[r²SCAN] polar orthorhombic (Pca21) ZrO2 with Y on 12.5% of the cation sites and F on 6.25% of the anion sites, stress-free, one quasi-random Zr28Y4O60F4 cell, uniform polarization reversal with oxygen crossing the cation planes, through Pbcm (remark: not checked against measurements): ferroelectric switching energy barrier = 136.9 meV per formula unit, energy of the switched state referenced to the as-built state, dopants staying on the same sites = 2.2 meV per formula unit, c-axis spontaneous polarization, half the polarization change on switching = 64.2 μC/cm2
[HSE06 on r2SCAN+rVV10 geometries] wurtzite GaN with B on 16.7% of the cation sites, (0001) film at +3% biaxial strain, one quasi-random Ga40B8N48 cell, lowest unconstrained path found for polarization reversal in 48 formula units (remark: not checked against measurements): ferroelectric switching energy barrier = 90.5 meV per formula unit
[GGA-PBEsol] polar orthorhombic (Pca21) ZrO2 with Nb on 3.12% of the cation sites and N on 1.56% of the anion sites, stress-free, one quasi-random Zr31NbO63N cell, uniform polarization reversal through the tetragonal structure (remark: not checked against measurements): ferroelectric switching energy barrier = 39.7 meV per formula unit, energy of the switched state referenced to the as-built state, dopants staying on the same sites = -0.6 meV per formula unit, c-axis spontaneous polarization, half the polarization change on switching = 54.3 μC/cm2
[LDA] polar o-phase HfO2 with Ce on 6.25% of cation sites, the dopants occupying neighbouring cation planes one after another, perpendicular to the Pca2_1 c axis, stress-free, Hf30Ce2O64 cell, uniform polarization reversal with the polar and spacer layers swapping roles (remark: not checked against measurements; another path to the same state is lower): ferroelectric switching energy barrier = 124.4 meV per formula unit
[r2SCAN+rVV10] polar orthorhombic (Pca21) ZrO2 with Y on 6.25% of the cation sites and compensating vacancies on 1.56% of the O sites, (111) film at -2% biaxial strain, one quasi-random Zr30Y2O63 cell, uniform polarization reversal with the polar and spacer layers swapping roles (remark: not checked against measurements): ferroelectric switching energy barrier = 32.2 meV per formula unit, energy of the switched state referenced to the as-built state, dopants staying on the same sites = 19.0 meV per formula unit, c-axis spontaneous polarization, half the polarization change on switching = 52.0 μC/cm2, out-of-plane P_s = 31.0 μC/cm2
[LDA] polar orthorhombic HfO2 (space group Pca2_1) with compensating V_O on 1.56% of O sites and Al on 6.25% of cation sites, the dopants filling adjacent cation planes normal to the b axis in turn, stress-free, Hf30Al2O63 cell, uniform polarization reversal with oxygen crossing the cation planes, through Pbcm (remark: not checked against measurements): ferroelectric switching energy barrier = 170.6 meV per formula unit, energy of the switched state referenced to the as-built state, dopants staying on the same sites = 0.0 meV per formula unit, c-axis spontaneous polarization, half the polarization change on switching = 73.0 μC/cm2
[r2SCAN+rVV10] polar orthorhombic (Pca21) ZrO2 with Ge on 6.25% of the cation sites and uncompensated vacancies on 3.12% of the O sites, stress-free, one quasi-random Zr30Ge2O62 cell, uniform polarization reversal with oxygen crossing the cation planes, through Pbcm (remark: not checked against measurements): ferroelectric switching energy barrier = 123.1 meV per formula unit, energy of the switched state referenced to the as-built state, dopants staying on the same sites = -1.4 meV per formula unit, c-axis spontaneous polarization, half the polarization change on switching = 71.7 μC/cm2
[r²SCAN] Mg-Sn co-doped wurtzite AlN with 4.17% Mg and 4.17% Sn on the cation sites, stress-free, one quasi-random Al44Mg2Sn2N48 cell, uniform polarization reversal through the layered hexagonal structure (remark: not checked against measurements): ferroelectric switching energy barrier = 236.2 meV per formula unit, energy of the switched state referenced to the as-built state, dopants staying on the same sites = 2.1 meV per formula unit, c-axis spontaneous polarization, half the polarization change on switching = 132.5 μC/cm2